Sr6Bi2O11 [#1] | r2SCAN shifted to the HSE06 gap | long-wavelength refractive index 1.93 | ion-clamped dielectric constant 3.74 | real refractive index (589 nm) 2.00 | static electronic birefringence 0.024 | birefringence value (Δn) at λ = 589 nm 0.033 | constringence 19
Mn5FeO12 [#12] | r2SCAN+U+rVV10 shifted to the HSE06 gap | long-wavelength refractive index 2.53 | ion-clamped dielectric constant 6.40 | real refractive index (589 nm) 2.71 | static electronic birefringence 0.532 | birefringence value (Δn) at λ = 589 nm 0.617 | constringence 11
Ga2(TeO3)3·3H2O [R3c] | r2SCAN shifted to the HSE06 gap | long-wavelength refractive index 1.88 | ion-clamped dielectric constant 3.53 | real refractive index (589 nm) 1.92 | static electronic birefringence 0.070 | birefringence value (Δn) at λ = 589 nm 0.077 | constringence 33
Li8N2Se [#109] | r2SCAN shifted to the HSE06 gap | long-wavelength refractive index 2.18 | ion-clamped dielectric constant 4.74 | real refractive index (589 nm) 2.30 | static electronic birefringence 0.008 | birefringence value (Δn) at λ = 589 nm 0.009 | constringence 13
Na4DyEr3Se8 [#166] | r2SCAN+rVV10 shifted to the HSE06 gap | long-wavelength refractive index 2.37 | ion-clamped dielectric constant 5.60 | real refractive index (589 nm) 2.52 | static electronic birefringence 0.131 | birefringence value (Δn) at λ = 589 nm 0.179 | direct-transition absorption onset at α = 1 × 10⁴ cm⁻¹ 3.62 eV
Y3Ag3SnS8 [#166] | r2SCAN shifted to the HSE06 gap | long-wavelength refractive index 2.53 | ion-clamped dielectric constant 6.40 | real refractive index (589 nm) 2.71 | static electronic birefringence 0.091 | birefringence value (Δn) at λ = 589 nm 0.120 | direct-transition absorption onset at α = 1 × 10⁴ cm⁻¹ 1.85 eV
ZrTiPd2Sn2 [Pm] | r2SCAN shifted to the HSE06 gap | long-wavelength refractive index 4.45 | ion-clamped dielectric constant 19.8 | real refractive index (589 nm) 5.01 | static electronic birefringence 0.015 | birefringence value (Δn) at λ = 589 nm 0.168 | direct-transition absorption onset at α = 1 × 10⁴ cm⁻¹ 1.35 eV
Cs5AtCl4 [#87] | r2SCAN shifted to the HSE06 gap+SOC | long-wavelength refractive index 1.64 | ion-clamped dielectric constant 2.68 | real refractive index (589 nm) 1.67 | static electronic birefringence 0.002 | birefringence value (Δn) at λ = 589 nm 0.002 | constringence 31
Ba2ZnAs2 [Cmc21] | r2SCAN+rVV10 shifted to the HSE06 gap | long-wavelength refractive index 3.04 | ion-clamped dielectric constant 9.22 | real refractive index (589 nm) 3.54 | static electronic birefringence 0.173 | birefringence value (Δn) at λ = 589 nm 0.074 | direct-transition absorption onset at α = 1 × 10⁴ cm⁻¹ 1.29 eV
Ra2HfSe4 [I4/mmm] | r2SCAN+rVV10 shifted to the HSE06 gap | long-wavelength refractive index 2.63 | ion-clamped dielectric constant 6.94 | real refractive index (589 nm) 2.97 | static electronic birefringence 0.096 | birefringence value (Δn) at λ = 589 nm 0.111 | direct-transition absorption onset at α = 1 × 10⁴ cm⁻¹ 1.47 eV
K2PtCl4F2 [#139] | r2SCAN shifted to the HSE06 gap | long-wavelength refractive index 1.78 | ion-clamped dielectric constant 3.18 | real refractive index (589 nm) 1.83 | static electronic birefringence 0.188 | birefringence value (Δn) at λ = 589 nm 0.222 | constringence 23
HfO2 [#12] | r2SCAN shifted to the HSE06 gap | long-wavelength refractive index 1.90 | ion-clamped dielectric constant 3.61 | real refractive index (589 nm) 1.93 | static electronic birefringence 0.062 | birefringence value (Δn) at λ = 589 nm 0.065 | constringence 47; vs observed: HfO2 (phase not stated): refractive index 1.95 (infrared), electronic permittivity 4 (from refractive index squared)
Sr3Fe2N4 [#52] | r2SCAN shifted to the HSE06 gap | long-wavelength refractive index 2.61 | ion-clamped dielectric constant 6.83 | real refractive index (589 nm) 2.98 | static electronic birefringence 0.427 | birefringence value (Δn) at λ = 589 nm 0.649 | direct-transition absorption onset at α = 1 × 10⁴ cm⁻¹ 2.41 eV
Rb2CaHfTe4 [#10] | r2SCAN+rVV10 shifted to the HSE06 gap | long-wavelength refractive index 2.64 | ion-clamped dielectric constant 6.97 | real refractive index (589 nm) 3.09 | static electronic birefringence 0.328 | birefringence value (Δn) at λ = 589 nm 0.526 | direct-transition absorption onset at α = 1 × 10⁴ cm⁻¹ 1.10 eV
Rb3NpF6 [#14] | r2SCAN shifted to the HSE06 gap | long-wavelength refractive index 1.46 | ion-clamped dielectric constant 2.13 | real refractive index (589 nm) 1.47 | static electronic birefringence 0.024 | birefringence value (Δn) at λ = 589 nm 0.031 | direct-transition absorption onset at α = 1 × 10⁴ cm⁻¹ 4.51 eV
pseudo-hollandite TlCr5Se8 | r2SCAN shifted to the HSE06 gap | long-wavelength refractive index 3.48 | ion-clamped dielectric constant 12.1 | real refractive index (589 nm) 3.53 | static electronic birefringence 0.204 | birefringence value (Δn) at λ = 589 nm 0.930 | direct-transition absorption onset at α = 1 × 10⁴ cm⁻¹ 1.21 eV
Ga4SnO7 [Pmn21] | r2SCAN shifted to the HSE06 gap | long-wavelength refractive index 1.85 | ion-clamped dielectric constant 3.43 | real refractive index (589 nm) 1.90 | static electronic birefringence 0.042 | birefringence value (Δn) at λ = 589 nm 0.049 | constringence 24
Cs3NaW2O8 [P-3m1] | r2SCAN shifted to the HSE06 gap | long-wavelength refractive index 1.74 | ion-clamped dielectric constant 3.04 | real refractive index (589 nm) 1.77 | static electronic birefringence 0.024 | birefringence value (Δn) at λ = 589 nm 0.026 | constringence 43
Rb2TiCl4F2 [#12] | r2SCAN+rVV10 shifted to the HSE06 gap | long-wavelength refractive index 1.74 | ion-clamped dielectric constant 3.03 | real refractive index (589 nm) 1.79 | static electronic birefringence 0.142 | birefringence value (Δn) at λ = 589 nm 0.182 | constringence 19
AgHIBr [#160] | r2SCAN+rVV10 shifted to the HSE06 gap | long-wavelength refractive index 1.96 | ion-clamped dielectric constant 3.82 | real refractive index (589 nm) 2.02 | static electronic birefringence 0.162 | birefringence value (Δn) at λ = 589 nm 0.175 | constringence 18
Cs2Sn(NH2)6 [P-3] | r2SCAN+rVV10 shifted to the HSE06 gap | long-wavelength refractive index 1.74 | ion-clamped dielectric constant 3.04 | real refractive index (589 nm) 1.77 | static electronic birefringence 0.040 | birefringence value (Δn) at λ = 589 nm 0.049 | constringence 37
Rb2Tl2S3 [#12] | r2SCAN+rVV10 shifted to the HSE06 gap | long-wavelength refractive index 3.03 | ion-clamped dielectric constant 9.18 | static electronic birefringence 2.084 | birefringence value (Δn) at λ = 589 nm 0.970 | direct-transition absorption onset at α = 1 × 10⁴ cm⁻¹ 1.21 eV | theoretical optical absorption onset relative to Eg 0.26 eV
Sr3Al2O6 [#139] | r2SCAN shifted to the HSE06 gap | long-wavelength refractive index 1.80 | ion-clamped dielectric constant 3.24 | real refractive index (589 nm) 1.82 | static electronic birefringence 0.024 | birefringence value (Δn) at λ = 589 nm 0.026 | constringence 47; vs observed: Sr3Al2O6 (phase not stated): refractive index 1.728 (at 589 nm)
ZnMnTe2 [P-4m2] | r2SCAN+rVV10 shifted to the HSE06 gap | long-wavelength refractive index 2.64 | ion-clamped dielectric constant 6.97 | real refractive index (589 nm) 2.90 | static electronic birefringence 0.017 | birefringence value (Δn) at λ = 589 nm 0.039 | direct-transition absorption onset at α = 1 × 10⁴ cm⁻¹ 2.65 eV